Calculated properties

- Ba3SrMg2Te2O12 [R3m]: hybrid DFT (HSE06) density ρ 6.29 g/cc, energy above the lowest-energy combination of other phases 5 meV/atom
- FeO6Sr2Ti [P4/mmm]: r2SCAN+U density ρ 5.32 g/cc, energy above the lowest-energy combination of other phases 10 meV/atom, electronic density of states at the Fermi level N(E_F) 0.07 per eV per atom
- IrRh3 [Pmma]: DFT (PBE) density ρ 14.68 g/cc, energy above the lowest-energy combination of other phases 23 meV/atom, cohesion energy 6.12 eV/atom, electronic density of states at the Fermi level N(E_F) 1.37 per eV per atom
- beta-thorium diarsenide: DFT (r2SCAN) density ρ 8.73 g/cc, energy above the lowest-energy combination of other phases 15 meV/atom, cohesion energy 5.10 eV/atom, electronic density of states at the Fermi level N(E_F) 0.30 per eV per atom
- Hg2InLiTe4 [I-42m]: r2SCAN+rVV10 density ρ 6.38 g/cc, energy above the lowest-energy combination of other phases 4 meV/atom, cohesion energy 2.42 eV/atom
- TaRh2B [Pnma]: DFT (r2SCAN) density ρ 13.08 g/cc, energy above the lowest-energy combination of other phases 80 meV/atom, cohesion energy 6.83 eV/atom, electronic density of states at the Fermi level N(E_F) 0.32 per eV per atom
- NaGdCu2P2 [P-3m1]: DFT (r2SCAN) density ρ 5.64 g/cc, energy above the lowest-energy combination of other phases -22 meV/atom, cohesion energy 4.11 eV/atom, electronic density of states at the Fermi level N(E_F) 0.11 per eV per atom
- BaZn [R-3m]: optB86b-vdW density ρ 4.48 g/cc, electronic density of states at the Fermi level N(E_F) 0.61 per eV per atom
- Th2CN [R-3m]: DFT (r2SCAN) density ρ 11.05 g/cc, energy above the lowest-energy combination of other phases -21 meV/atom, cohesion energy 7.17 eV/atom, electronic density of states at the Fermi level N(E_F) 0.31 per eV per atom
- AuNTh [R-3m]: r2SCAN+D4 density ρ 11.90 g/cc, energy above the lowest-energy combination of other phases 61 meV/atom
- BO3Tl [R-3c]: r2SCAN+rVV10 density ρ 7.66 g/cc, energy above the lowest-energy combination of other phases -42 meV/atom, cohesion energy 5.20 eV/atom
- cubic niobium mononitride: r2SCAN+rVV10 density ρ 8.32 g/cc, energy above the lowest-energy combination of other phases 223 meV/atom, cohesion energy 6.97 eV/atom, electronic density of states at the Fermi level N(E_F) 0.42 per eV per atom; vs measured: density = 8.3 g/cm³ (δ, cubic), cohesive energy = 7.405 eV per atom (NaCl type)
- LaP2Rh2 [P4/nmm]: DFT (r2SCAN) density ρ 7.96 g/cc, energy above the lowest-energy combination of other phases 2 meV/atom, cohesion energy 5.55 eV/atom, electronic density of states at the Fermi level N(E_F) 0.50 per eV per atom
- Ga2MgNi [Cmcm]: DFT (r2SCAN) density ρ 6.06 g/cc, energy above the lowest-energy combination of other phases -11 meV/atom, cohesion energy 3.35 eV/atom, electronic density of states at the Fermi level N(E_F) 0.33 per eV per atom
- Pd2SbTm5 [I4/mcm]: DFT (r2SCAN) density ρ 10.09 g/cc, electronic density of states at the Fermi level N(E_F) 0.51 per eV per atom
- LuIrSi [Pnma]: DFT (r2SCAN) density ρ 12.87 g/cc, energy above the lowest-energy combination of other phases -86 meV/atom, cohesion energy 6.56 eV/atom, electronic density of states at the Fermi level N(E_F) 0.28 per eV per atom
- CdNiO3 [R-3]: r2SCAN+U density ρ 6.70 g/cc, energy above the lowest-energy combination of other phases 73 meV/atom
- Bi9Br9Zn2 [P321]: DFT (r2SCAN) density ρ 5.60 g/cc, energy above the lowest-energy combination of other phases 85 meV/atom, cohesion energy 2.28 eV/atom
- PbPd2Sc2 [P4/mbm]: DFT (PBEsol) density ρ 8.92 g/cc, electronic density of states at the Fermi level N(E_F) 0.58 per eV per atom
- 3R-tungsten(IV) selenide [R3m]: optB86b-vdW density ρ 9.16 g/cc, energy above the lowest-energy combination of other phases -551 meV/atom; vs measured: WSe2 (hexagonal, P63/mmc): density = 9 g/cm³
- NbFeSi [Pnma]: DFT (r2SCAN) density ρ 7.06 g/cc, energy above the lowest-energy combination of other phases -58 meV/atom, cohesion energy 5.82 eV/atom, electronic density of states at the Fermi level N(E_F) 0.59 per eV per atom
- U2O2TeS [P4mm]: DFT (r2SCAN) density ρ 9.50 g/cc, cohesion energy 6.24 eV/atom, electronic density of states at the Fermi level N(E_F) 0.08 per eV per atom
- KGaGeTe4 [I-4]: DFT (r2SCAN) density ρ 4.33 g/cc, energy above the lowest-energy combination of other phases 29 meV/atom, cohesion energy 2.86 eV/atom
- CsCl-type MgRh: DFT (PBEsol) density ρ 7.21 g/cc, electronic density of states at the Fermi level N(E_F) 0.57 per eV per atom
- Ni3RhSb8 [P2/m]: DFT (r2SCAN) density ρ 8.07 g/cc, energy above the lowest-energy combination of other phases 23 meV/atom, cohesion energy 3.58 eV/atom, electronic density of states at the Fermi level N(E_F) 0.36 per eV per atom
- α-quartz germanium oxide [P3_121]: DFT (r2SCAN) density ρ 4.26 g/cc, energy above the lowest-energy combination of other phases 58 meV/atom, cohesion energy 4.95 eV/atom; vs measured: density = 4.28 g/cm³ (hexagonal quartz-like), cohesive energy = 4.9094 eV per atom (hexagonal, 0 K)
- hydroxymagnesium bromide (Mg(OH)Br) [Pnma]: r2SCAN+rVV10 density ρ 3.42 g/cc, energy above the lowest-energy combination of other phases -14 meV/atom, cohesion energy 3.99 eV/atom
- La2ThO5 [R-3m]: DFT (r2SCAN) density ρ 7.76 g/cc, energy above the lowest-energy combination of other phases 4 meV/atom, cohesion energy 7.37 eV/atom
- PrPt [Cmcm]: DFT (r2SCAN) density ρ 11.30 g/cc, energy above the lowest-energy combination of other phases -88 meV/atom, electronic density of states at the Fermi level N(E_F) 0.64 per eV per atom
- GdMnSi [P4/nmm]: DFT (r2SCAN) density ρ 6.74 g/cc, energy above the lowest-energy combination of other phases -37 meV/atom, cohesion energy 4.63 eV/atom, electronic density of states at the Fermi level N(E_F) 0.37 per eV per atom
- LaTe2Tl [R-3m]: r2SCAN+rVV10 density ρ 6.63 g/cc, energy above the lowest-energy combination of other phases -5 meV/atom, cohesion energy 4.20 eV/atom
- Cu7Lu2 [C2/m]: DFT (r2SCAN) density ρ 10.14 g/cc, cohesion energy 4.21 eV/atom, electronic density of states at the Fermi level N(E_F) 0.506 per eV per atom